First-principles data

Calculations on Hf6Sc4RbCsN12 (P2/m, #10) with GGA-PBEsol yield a formation energy per atom of -1.73 eV atom⁻¹.

With r²SCAN+U, we obtain for CoSc2O4 (Pnma) a formation energy per atom of -3.02 eV atom⁻¹.

Calculations on ZnAu2Nb5 (Pmm2, #25) with r²SCAN yield a formation energy per atom of -0.08 eV atom⁻¹.

With r²SCAN+rVV10, we obtain for CaTl2Te2 (R-3m, #166) a formation energy per atom of -0.94 eV atom⁻¹.

Calculations on Ga2Au3Ag3Cu (P-62m, #189) with r²SCAN yield a formation energy per atom of -0.08 eV atom⁻¹.

With r²SCAN, we obtain for Ta3C2 (P-3m1, #164) a formation energy per atom of -0.69 eV atom⁻¹.

Calculations on Be2TeSe (Pna21) with HSE yield a formation energy per atom of -0.69 eV atom⁻¹.

Calculations on ZrPd16Au8Zn11Al12 (P-3m1) with r²SCAN yield a formation energy per atom of -0.61 eV atom⁻¹.

Calculations on ScGe (Cmcm) with GGA-PBEsol yield a formation energy per atom of -0.91 eV atom⁻¹.

Calculations on potassium graphite (Fddd, #70) with r²SCAN yield a formation energy per atom of -0.05 eV atom⁻¹. In the lab, KC8 (Fddd) shows a formation enthalpy of -7.8 kcal/mol (298 K).

Calculations on Zn9InC10N20 (P1, #1) with r²SCAN yield a formation energy per atom of -0.12 eV atom⁻¹.

With HSE, we obtain for SnSi2N4 (R-3) a formation energy per atom of -0.68 eV atom⁻¹.